formula & symmetry & method & E$_{f}$ [eV atom⁻¹] \\
\hline
trigonal Ca3 S1 Te2 & P-3m1 & PET-OMAD-S (machine-learned potential) & -1.81 \\
KCa2InCl6 & R3 & PET-MAD-S 1.6 (machine-learned potential) & -2.30 \\